bare Mo(110), F atom (bonded to 3 Mo of the surface) of reacted CF2 (split into CF (on Mo) and F (on Mo)), coverage 0.89 per nm²
functional: r2SCAN ΔSCF on r2SCAN+rVV10 geometries
remark: its lab check passed, but had no case like this; other products may be lower
core-level F 1s binding energy (from the Fermi level, calibrated to one measured line): 684.64 eV

Ru(0001) with a quarter monolayer of atomic oxygen adsorbed at hcp hollows in a (2×2) arrangement, F atom (bonded to 3 Ru of the surface) of reacted CF (split into CO (with O from the slab, on Ru) and F (on Ru)), adsorbate coverage of 0.99 per nm²
functional: RPBE ΔSCF on r2SCAN+rVV10 geometries
remark: its lab check passed, but had no case like this; other products may be lower
core-level F 1s binding energy (from the Fermi level, calibrated to one measured line): 683.08 eV

hydroxyl-terminated α-Al<sub>2</sub>O<sub>3</sub>(0001) at a bridging OH coverage of 15.3 nm⁻², F atom (in C2F3O2; bonded to C; accepting an H bond from O; one of 3 alike) of the adsorbed product of the step OH* + CF3COOH → O2CCF3* + H2O, adsorbate coverage of 0.73 per nm²
functional: r2SCAN ΔSCF on r2SCAN+rVV10 geometries
remark: its lab check passed, but had no case like this; the product may have lower forms
core-level F 1s binding energy (from the vacuum level of the adsorbate-free surface, calibrated to one measured line): 692.52 eV

NiSi(010) (clean surface, Pnma indexing, b = shortest axis), F atom (in C2F3O; bonded to C; one of 3 alike) of reacted CF3COOH (split into OH (on Si) and C2F3O (on Ni and Si)), adsorbate coverage of 0.89 per nm²
functional: RPBE ΔSCF on r2SCAN+rVV10 geometries
remark: its lab check passed, but had no case like this; the thin slab distorts; the surface is metastable, as it has a lower form; other products may be lower
core-level F 1s binding energy (from the Fermi level, calibrated to one measured line): 686.71 eV

dried a-SiO<sub>2</sub> with strained, exposed Si atoms and 1.4 free OH groups per nm², F atom (in C2F3O2; bonded to C; one of 3 alike) of reacted CF3COOH (split into C2F3O2 (on Si) and H (on O)), adsorbate coverage of 0.69 per nm²
functional: HSE06 ΔSCF on r2SCAN+rVV10 geometries
remark: its lab check passed, but had no case like this; one small patch, and a learned potential made the glass; the surface is metastable, as it has a lower form; other products may be lower
core-level F 1s binding energy (from the vacuum level of the adsorbate-free surface, calibrated to one measured line): 694.22 eV

pristine (101) facet of anatase TiO<sub>2</sub>, F atom (bonded to Ti of the surface) of reacted F2 (split into 2 × F (on Ti)), adsorbate coverage of 0.86 per nm²
functional: PBEsol ΔSCF on r2SCAN+rVV10 geometries
remark: its lab check passed, but had no case like this; other products may be lower
core-level F 1s binding energy (from the vacuum level of the adsorbate-free surface, calibrated to one measured line): 689.44 eV

clean TiN(100) slab, F atom (bonded to W, and to Ti of the surface; one of 4 alike) of intact adsorbed WF6, adsorbate coverage of 0.86 per nm²
functional: PBEsol ΔSCF on r2SCAN+rVV10 geometries
remark: its lab check passed, but had no case like this
core-level F 1s binding energy (from the Fermi level, calibrated to one measured line): 684.83 eV

adsorbate-free Co(0001), F atom (bonded to 3 Co of the surface; one of 2 alike) of reacted SF6 (split into F4S (on Co) and 2 × F (on Co)), adsorbate coverage of 1.19 per nm²
functional: PBEsol ΔSCF on r2SCAN+rVV10 geometries
remark: its lab check passed, but had no case like this; other products may be lower
core-level F 1s binding energy (from the Fermi level, calibrated to one measured line): 683.87 eV

adsorbate-free W(110), F atom (bonded to Si) of intact adsorbed SiF4, adsorbate coverage of 0.88 per nm²
functional: PBEsol ΔSCF on r2SCAN+rVV10 geometries
remark: its lab check passed, but had no case like this; partly dissociated, with a bond stretched by over 18%; at best metastable, as a reacted form is lower
core-level F 1s binding energy (from the Fermi level, calibrated to one measured line): 685.69 eV

a-HfO<sub>2</sub> with OH coverage of 6.7 nm⁻², F atom (bonded to W; accepting an H bond from O; one of 4 alike) of intact adsorbed WF6, adsorbate coverage of 0.84 per nm²
functional: r2SCAN ΔSCF on r2SCAN+rVV10 geometries
remark: its lab check passed, but had no case like this; one small patch, and a learned potential made the glass; partly dissociated, with a bond stretched by over 18%; a bond of the surface opens
core-level F 1s binding energy (from the vacuum level of the adsorbate-free surface, calibrated to one measured line): 689.65 eV

clean Si(100)-p(2×2) with buckled dimers, F atom (bonded to Si of the surface; one of 2 alike) of reacted octafluorocyclobutane (split into C4F6 (with no bond to the surface) and 2 × F (on Si)), adsorbate coverage of 0.85 per nm²
functional: PBEsol ΔSCF on r2SCAN+rVV10 geometries
remark: its lab check passed, but had no case like this; other products may be lower
core-level F 1s binding energy (from the vacuum level of the adsorbate-free surface, calibrated to one measured line): 690.37 eV

amorphous Si<sub>3</sub>N<sub>4</sub> bearing 4.3 NH<sub>2</sub> groups and 4.3 NH groups per square nanometer, F atom (in C4F5; bonded to C; F-C 1.31 Å; one of 2 alike) of reacted hexafluorobutadiene (split into C4F5 (on N) and F (on Si)), adsorbate coverage of 0.86 per nm²
functional: PBEsol ΔSCF on r2SCAN+rVV10 geometries
remark: its lab check passed, but had no case like this; one small patch, and a learned potential made the glass; the surface is metastable, as it has a lower form; other products may be lower
core-level F 1s binding energy (from the vacuum level of the adsorbate-free surface, calibrated to one measured line): 692.47 eV

Ir(111)-(2×2) with 0.25 ML of O in fcc sites, F atom (bonded to Mo; one of 4 alike) of intact adsorbed MoF6, adsorbate coverage of 0.98 per nm²
functional: r2SCAN ΔSCF on r2SCAN+rVV10 geometries
remark: its lab check passed, but had no case like this; partly dissociated, with a bond stretched by over 18%; a bond of the surface opens
core-level F 1s binding energy (from the Fermi level, calibrated to one measured line): 682.93 eV

bare RuAl(110), F atom (bonded to Al of the surface; one of 2 alike) of reacted ClF3 (split into Cl (on Al and Ru), F (on Al and Ru) and 2 × F (on Al)), coverage 1.00 per nm²
functional: PBEsol ΔSCF on r2SCAN+rVV10 geometries
remark: its lab check passed, but had no case like this; other products may be lower
core-level F 1s binding energy (from the Fermi level, calibrated to one measured line): 684.16 eV

amorphous SiO2 on amorphous InGaZnO4, added F atom (bonded to 1 Ga at 1.90 Å and 1 In at 2.19 Å with an angle of 115°; 1.3 Å into the amorphous InGaZnO4 from the interface) at an O vacancy with added F (charge +1; 1.3 Å into the amorphous InGaZnO4 from the interface) in a stack
functional: HSE06 ΔSCF
remark: atoms' shifts narrowly missed their lab check; one small model of the interface; includes a wider rearrangement of the stack
core-level F 1s binding energy (from the valence band maximum of amorphous InGaZnO4, calibrated to one measured line): 682.85 eV

AlN(10-10), with one F on each top Al and one H on each top N, surface F atom (bonded to Al; level with the surface's top heavy atom; one of 6 alike)
functional: PBEsol ΔSCF on r2SCAN+rVV10 geometries
remark: its lab check passed, but had no case like this
core-level F 1s binding energy (from the vacuum level, calibrated to one measured line): 691.18 eV

TiSi<sub>2</sub>(001) (Strukturbericht C54, clean surface), F atom (bonded to W; F-W 1.95 Å; one of 2 alike) of intact adsorbed WF6, adsorbate coverage of 0.64 per nm²
functional: RPBE ΔSCF on r2SCAN+rVV10 geometries
remark: its lab check passed, but had no case like this; the thin slab distorts; the surface is metastable, as it has a lower form; at best metastable, as a reacted form is lower
core-level F 1s binding energy (from the Fermi level, calibrated to one measured line): 683.46 eV

adsorbate-free Rh(111), F atom (bonded to 2 Rh of the surface) of reacted NF3 (split into N (on Rh) and 3 × F (on Rh)), adsorbate coverage of 1.01 per nm²
functional: RPBE ΔSCF on r2SCAN+rVV10 geometries
remark: its lab check passed, but had no case like this; other products may be lower
core-level F 1s binding energy (from the Fermi level, calibrated to one measured line): 682.48 eV

adsorbate-free Cu(111), F atom (bonded to 2 Cu of the surface; one of 3 alike) of reacted SF6 (split into F3S (with no bond to the surface) and 3 × F (on Cu)), adsorbate coverage of 1.14 per nm²
functional: PBEsol ΔSCF on r2SCAN+rVV10 geometries
remark: its lab check passed, but had no case like this; other products may be lower
core-level F 1s binding energy (from the Fermi level, calibrated to one measured line): 683.25 eV

a-HfO<sub>2</sub> between two TiN(001) contacts (5.2 extra O/nm²), added F atom (bonded to 4 Ti at 2.23 to 2.31 Å; in the electrode's outer plane) at F on N's site (in the electrode's outer plane) in a stack
functional: PBEsol ΔSCF on r2SCAN geometries
remark: atoms' shifts narrowly missed their lab check; one small model of the interface; the stack has a lower, rebuilt form; includes a wider rearrangement of the stack; atoms move off their sites; the oxide's binding energies are probably too high
core-level F 1s binding energy (from the Fermi level, calibrated to one measured line): 685.26 eV

fluorinated wurtzite ZnO(10-10), with 11.9 F per nm², surface F atom (bonded to 3 Zn; 1.9 Å below the surface's top heavy atom; one of 4 alike)
functional: PBEsol ΔSCF on r2SCAN+rVV10 geometries
remark: its lab check passed, but had no case like this; the surface is metastable, as it has a lower form
core-level F 1s binding energy (from the vacuum level, calibrated to one measured line): 691.76 eV

bare, unpassivated amorphous InGaZnO<sub>4</sub>, F atom (bonded to C; F-C 1.39 Å) of intact adsorbed hexafluorobutadiene, adsorbate coverage of 0.86 per nm²
functional: PBEsol ΔSCF on r2SCAN+rVV10 geometries
remark: its lab check passed, but had no case like this; one small patch, and a learned potential made the glass; a bond of the surface opens
core-level F 1s binding energy (from the vacuum level of the adsorbate-free surface, calibrated to one measured line): 691.46 eV